| compound | system | theory | remark | core-level O 1s binding-energy shift (relative to its element's mean in the defect-free film) [eV] |
|---|---|---|---|---|
| melt-quenched amorphous InGaZnO4 (quench rate 270 K/ps) | O atom (neighbours Ga at 1.82 Å (which has 3 O), Zn at 1.95 Å (4 O), In at 2.18 Å (6 O); 2.9 Å from the defect) at interstitial H (charge -1; as H on metal; nearest metals Ga at 1.6 Å, Ga at 2.3 Å, In at 2.5 Å, Ga at 3.0 Å and Ga at 3.2 Å) | r2SCAN ΔSCF | not checked against measurements; a learned potential made the glass; usually not the lowest form at this charge; without the cell's charged background, about 0.2 eV higher per unit of positive charge | -0.21 |